Calculated properties

formula; case; theory; remark; result
pair of neutral As and I atoms in vacuum; most stable electronic state found within the spin-unrestricted approach; scalar-relativistic ωB97M-V; unlike r2SCAN's; "Nα − Nβ at R = 0.35 Å 2; Nα − Nβ at R = 0.4 Å 2; Nα − Nβ at R = 0.6 Å 2"
an isolated pair of neutral I and Hf atoms; lowest electronic state found, spin-unrestricted; scalar-relativistic r2SCAN; spin-contaminated, so the true ground state's may differ; "Nα − Nβ at R = 0.4 Å 1; Nα − Nβ at R = 0.45 Å 1"
pair of neutral Sr and Y atoms in vacuum; most stable electronic state found within the spin-unrestricted approach; scalar-relativistic LDA; unlike r2SCAN's; "Nα − Nβ at R = 0.6 Å 1; Nα − Nβ at R = 0.7 Å 1; Nα − Nβ at R = 1 Å 1; Nα − Nβ at R = 2.2 Å 1; Nα − Nβ at R = 2.8 Å 3; Nα − Nβ at R = 3 Å 3"
pair of neutral Al and Hf atoms in vacuum; most stable electronic state found within the spin-unrestricted approach; scalar-relativistic r2SCAN; -; "Nα − Nβ at R = 1.2 Å 1; Nα − Nβ at R = 1.3 Å 1; Nα − Nβ at R = 1.4 Å 1; Nα − Nβ at R = 1.5 Å 1; Nα − Nβ at R = 1.6 Å 1; Nα − Nβ at R = 1.8 Å 1"
an isolated pair of neutral Co and Nb atoms; lowest electronic state found, spin-unrestricted; scalar-relativistic CCSD(T); "less sure, as one determinant describes the pair poorly; unlike r2SCAN's"; "Nα − Nβ at R = 1.2 Å 2; Nα − Nβ at R = 1.8 Å 0.00"
pair of neutral Co and In atoms in vacuum; most stable electronic state found within the spin-unrestricted approach; scalar-relativistic Hartree-Fock; unlike r2SCAN's; "Nα − Nβ at R = 0.3 Å 2; Nα − Nβ at R = 0.9 Å 4; Nα − Nβ at R = 1 Å 4; Nα − Nβ at R = 1.2 Å 2; Nα − Nβ at R = 1.3 Å 4; Nα − Nβ at R = 1.4 Å 4"
pair of neutral Na and Mg atoms in vacuum; most stable electronic state found within the spin-unrestricted approach; scalar-relativistic r2SCAN; -; "Nα − Nβ at R = 1.4 Å 1; Nα − Nβ at R = 1.5 Å 1; Nα − Nβ at R = 1.6 Å 1; Nα − Nβ at R = 1.8 Å 1; Nα − Nβ at R = 2 Å 1; Nα − Nβ at R = 2.2 Å 1"
pair of neutral Ne and Te atoms in vacuum; most stable electronic state found within the spin-unrestricted approach; scalar-relativistic r2SCAN; -; "Nα − Nβ at R = 3 Å 2; Nα − Nβ at R = 3.25 Å 2"
an isolated pair of neutral Cl and As atoms; lowest electronic state found, spin-unrestricted; scalar-relativistic Hartree-Fock; unlike r2SCAN's; Nα − Nβ at R = 0.4 Å 4
pair of neutral Cs and Hg atoms in vacuum; most stable electronic state found within the spin-unrestricted approach; scalar-relativistic r2SCAN; -; "Nα − Nβ at R = 0.9 Å 1; Nα − Nβ at R = 1 Å 1; Nα − Nβ at R = 1.1 Å 1; Nα − Nβ at R = 1.2 Å 1; Nα − Nβ at R = 1.3 Å 1; Nα − Nβ at R = 1.4 Å 1"
pair of neutral Ne and Ca atoms in vacuum; most stable electronic state found within the spin-unrestricted approach; scalar-relativistic r2SCAN; spin-contaminated, so the true ground state's may differ; Nα − Nβ at R = 0.5 Å 2
an isolated pair of neutral P and Cl atoms; lowest electronic state found, spin-unrestricted; scalar-relativistic PBE0; unlike r2SCAN's; "Nα − Nβ at R = 0.4 Å 2; Nα − Nβ at R = 0.45 Å 2; Nα − Nβ at R = 0.5 Å 2; Nα − Nβ at R = 0.6 Å 2; Nα − Nβ at R = 0.7 Å 2"
pair of neutral Ca and Cs atoms in vacuum; most stable electronic state found within the spin-unrestricted approach; scalar-relativistic r2SCAN; -; "Nα − Nβ at R = 0.7 Å 1; Nα − Nβ at R = 0.8 Å 1; Nα − Nβ at R = 0.9 Å 1; Nα − Nβ at R = 1 Å 3; Nα − Nβ at R = 1.1 Å 5; Nα − Nβ at R = 1.2 Å 3"
pair of neutral As and Tc atoms in vacuum; most stable electronic state found within the spin-unrestricted approach; scalar-relativistic r2SCAN; -; "Nα − Nβ at R = 0.35 Å 0.00; Nα − Nβ at R = 0.4 Å 0.00; Nα − Nβ at R = 0.45 Å 2; Nα − Nβ at R = 0.5 Å 2; Nα − Nβ at R = 0.6 Å 0.00; Nα − Nβ at R = 0.7 Å 0.00"
pair of neutral Ca and Co atoms in vacuum; most stable electronic state found within the spin-unrestricted approach; scalar-relativistic r2SCAN; -; Nα − Nβ at R = 1.8 Å 1
an isolated pair of neutral Ti and V atoms; lowest electronic state found, spin-unrestricted; scalar-relativistic r2SCAN; -; "Nα − Nβ at R = 0.5 Å 1; Nα − Nβ at R = 0.6 Å 1; Nα − Nβ at R = 0.7 Å 1; Nα − Nβ at R = 0.8 Å 1; Nα − Nβ at R = 0.9 Å 1; Nα − Nβ at R = 1 Å 1"
pair of neutral V and La atoms in vacuum; most stable electronic state found within the spin-unrestricted approach; scalar-relativistic r2SCAN; spin-contaminated, so the true ground state's may differ; "Nα − Nβ at R = 0.8 Å 0.00; Nα − Nβ at R = 1.3 Å 0.00; Nα − Nβ at R = 1.4 Å 0.00; Nα − Nβ at R = 1.5 Å 0.00; Nα − Nβ at R = 1.6 Å 0.00; Nα − Nβ at R = 1.8 Å 0.00"
pair of neutral As and Pb atoms in vacuum; most stable electronic state found within the spin-unrestricted approach; scalar-relativistic ωB97M-V; unlike r2SCAN's; "Nα − Nβ at R = 0.4 Å 3; Nα − Nβ at R = 0.5 Å 1; Nα − Nβ at R = 0.6 Å 1"
pair of neutral K and V atoms in vacuum; most stable electronic state found within the spin-unrestricted approach; scalar-relativistic PBE0; unlike r2SCAN's; "Nα − Nβ at R = 2 Å 4; Nα − Nβ at R = 2.2 Å 4"
an isolated pair of neutral Sr and La atoms; lowest electronic state found, spin-unrestricted; scalar-relativistic CCSD(T); "less sure, as one determinant describes the pair poorly; unlike r2SCAN's"; "Nα − Nβ at R = 2.4 Å 1; Nα − Nβ at R = 2.6 Å 1"
pair of neutral V and Rb atoms in vacuum; most stable electronic state found within the spin-unrestricted approach; scalar-relativistic PBE0; unlike r2SCAN's; "Nα − Nβ at R = 2 Å 4; Nα − Nβ at R = 2.2 Å 4; Nα − Nβ at R = 2.4 Å 4"
pair of neutral V and Bi atoms in vacuum; most stable electronic state found within the spin-unrestricted approach; scalar-relativistic Hartree-Fock; unlike r2SCAN's; Nα − Nβ at R = 0.5 Å 2
pair of neutral C and Bi atoms in vacuum; most stable electronic state found within the spin-unrestricted approach; scalar-relativistic r2SCAN; -; "Nα − Nβ at R = 0.5 Å 1; Nα − Nβ at R = 0.6 Å 1; Nα − Nβ at R = 0.7 Å 1; Nα − Nβ at R = 0.8 Å 1; Nα − Nβ at R = 0.9 Å 1; Nα − Nβ at R = 1 Å 1"
pair of neutral Sc and Lu atoms in vacuum; most stable electronic state found within the spin-unrestricted approach; scalar-relativistic r2SCAN; -; "Nα − Nβ at R = 1.3 Å 4; Nα − Nβ at R = 1.4 Å 4; Nα − Nβ at R = 1.5 Å 4; Nα − Nβ at R = 1.6 Å 4; Nα − Nβ at R = 1.8 Å 4; Nα − Nβ at R = 2 Å 4"
pair of neutral Rb and Hf atoms in vacuum; most stable electronic state found within the spin-unrestricted approach; scalar-relativistic r2SCAN; -; "Nα − Nβ at R = 0.8 Å 1; Nα − Nβ at R = 0.9 Å 1; Nα − Nβ at R = 1 Å 1; Nα − Nβ at R = 1.1 Å 1; Nα − Nβ at R = 1.2 Å 1; Nα − Nβ at R = 1.3 Å 3"
pair of neutral Ar and Sr atoms in vacuum; most stable electronic state found within the spin-unrestricted approach; scalar-relativistic MP2; "less sure, as one determinant describes the pair poorly; unlike r2SCAN's"; Nα − Nβ at R = 1.1 Å 2
an isolated pair of neutral F and Ca atoms; lowest electronic state found, spin-unrestricted; scalar-relativistic r2SCAN; -; Nα − Nβ at R = 1.6 Å 1
pair of neutral S and In atoms in vacuum; most stable electronic state found within the spin-unrestricted approach; scalar-relativistic r2SCAN; -; "Nα − Nβ at R = 1.3 Å 1; Nα − Nβ at R = 1.4 Å 1; Nα − Nβ at R = 1.5 Å 1; Nα − Nβ at R = 1.6 Å 1; Nα − Nβ at R = 1.8 Å 1; Nα − Nβ at R = 2 Å 1"
an isolated pair of neutral Al and Os atoms; lowest electronic state found, spin-unrestricted; scalar-relativistic r2SCAN; spin-contaminated, so the true ground state's may differ; "Nα − Nβ at R = 1.4 Å 1; Nα − Nβ at R = 1.5 Å 1"
pair of neutral Be and Ga atoms in vacuum; most stable electronic state found within the spin-unrestricted approach; scalar-relativistic r2SCAN; -; "Nα − Nβ at R = 0.1 Å 1; Nα − Nβ at R = 0.125 Å 1; Nα − Nβ at R = 0.15 Å 1; Nα − Nβ at R = 0.2 Å 1; Nα − Nβ at R = 0.25 Å 1; Nα − Nβ at R = 0.3 Å 1"
pair of neutral Te and W atoms in vacuum; most stable electronic state found within the spin-unrestricted approach; scalar-relativistic LDA; unlike r2SCAN's; "Nα − Nβ at R = 0.45 Å 2; Nα − Nβ at R = 1.6 Å 2; Nα − Nβ at R = 1.8 Å 2; Nα − Nβ at R = 2 Å 2; Nα − Nβ at R = 2.2 Å 2; Nα − Nβ at R = 2.4 Å 2"
pair of neutral Ar and Te atoms in vacuum; most stable electronic state found within the spin-unrestricted approach; scalar-relativistic PBE0; unlike r2SCAN's; "Nα − Nβ at R = 0.3 Å 0.00; Nα − Nβ at R = 0.9 Å 0.00"